{"compound": "CsLiCeCl6", "space_group": "P-31c", "method": "r2SCAN + spin-orbit coupling", "valence spin splitting [meV]": 0.00, "valence spin splitting coefficient α [eV Å]": 0.00, "conduction spin splitting [meV]": 0.00, "conduction spin splitting coefficient α [eV Å]": 0.00}
{"compound": "PtTeS", "space_group": "C2/m", "method": "r2SCAN+rVV10", "electrons per atom (filled shells, Pt 5d)": 8.5, "band centre from the Fermi level (filled shells, Pt 5d) [eV]": -4.56, "electrons per atom (filled shells, Te 5s)": 1.9, "band centre from the Fermi level (filled shells, Te 5s) [eV]": -12.19, "electrons per atom (filled shells, Te 5p)": 3.9, "band centre from the Fermi level (filled shells, Te 5p) [eV]": -4.16}
{"compound": "C9H16O5S", "space_group": "P21", "method": "HSE", "computed band gap [eV]": 6.24}
{"compound": "Ti3FeRh2 intermetallic", "space_group": "Cmmm", "method": "r²SCAN", "colour CIELAB (L*)": 77, "colour CIELAB (a*)": 2, "colour CIELAB (b*)": 5, "colour CIELAB (C*)": 5}
{"compound": "C16H12N2", "space_group": "P21/c", "method": "r2SCAN+rVV10", "distance to the next valence band [eV]": 0.00}
{"compound": "CrNbS4", "space_group": "P2/m", "method": "r2SCAN+rVV10", "formation energy [eV per atom]": -1.02}
{"compound": "C5H11IN2OS", "space_group": "P-1", "method": "HSE", "computed least direct gap [eV]": 4.56, "computed band gap with spin-orbit coupling [eV]": 4.48, "computed least direct gap with spin-orbit coupling [eV]": 4.48}
{"compound": "C21H15NO3", "space_group": "P-1", "method": "r2SCAN+rVV10", "distance to the next valence band [eV]": 0.03}
{"compound": "KSnCl3", "space_group": "R3c", "method": "r2SCAN+rVV10 shifted to the HSE06 gap", "onset of direct absorption at 1 per μm [eV]": 4.20, "computed onset above band gap [eV]": 0.00, "onset of direct absorption at 10 per μm [eV]": 4.30, "direct absorption at 589 nm [per μm]": 0.00, "efficiency of an ideal solar cell 0.5 μm thick by direct absorption [%]": 0.0}
{"compound": "Sr2Mg5Zn4 intermetallic", "space_group": "C2/m", "method": "r²SCAN", "volume [Å³ per atom]": 25.0}
{"compound": "ScAsSe", "space_group": "I4/mmm", "method": "r²SCAN", "elastic constant (C11) [GPa]": 175, "elastic constant (C12) [GPa]": 71.2, "elastic constant (C13) [GPa]": 42.7, "elastic constant (C33) [GPa]": 154, "elastic constant (C44) [GPa]": 38.2, "elastic constant (C66) [GPa]": 87.7}
{"compound": "Ca4Mg2Zn3 intermetallic", "space_group": "C2/m", "method": "r²SCAN", "states at the Fermi level [per eV per atom]": 0.70}